First-principles data

Task: estimate the DFT (r2SCAN) result for Ba2FeTaO6 [P4/mmm] (-1.5% uniaxial strain along [110]) (remark: not the ground state).
Answer: total magnetic moment per atom 0.47 μ_B/atom

Task: estimate the HSE06@PBE result for Na2Li2OI2 [I4/mmm, tetragonal].
Answer: calculated bandgap 4.66 eV

Task: estimate the TPSS result for LaOs3Pb2 [P6/mmm, hexagonal] (3 GPa).
Answer: calculated bandgap 0.00 eV

Q: What does rVV10 give for Ge3SiC2 [P3m1, trigonal] (2 GPa)?
A: The volume change is -3.255 %.

Task: estimate the DFT (PBEsol) result for Fe5Pt2Ni3 [P4/mmm, tetragonal] (+0.5% biaxial strain parallel to (001)).
Answer: ε⊥ (normal to the (001) plane) -0.540 %

Q: What does DFT (PBE) give for InGaAlP3 [Imm2, orthorhombic] ((001) in-plane biaxial strain of +3%, no out-of-plane cell relaxation)?
A: The reciprocal of the direction-averaged inverse hole effective mass is 0.202 m_e, the E(ε) − E(0) is 19.03 meV atom⁻¹ and the average of the two in-plane principal stresses (tension taken as positive) is 4.288 GPa.

Task: estimate the DFT (PBEsol) result for TaNbSb2 [Pc].
Answer: D_calc 10.39 g/cm^3, ⟨dNN⟩ 2.770 Å, a-axis lattice constant 5.240 Å, length of lattice vector b 5.240 Å, lattice constant c 6.567 Å and conventional-cell β 113.5 deg

Task: estimate the rSCAN result for Ta2NbSi6 [C222] (remark: doubtful: it includes the strain energy of another functional's geometry).
Answer: formation energy per atom -0.48 eV/atom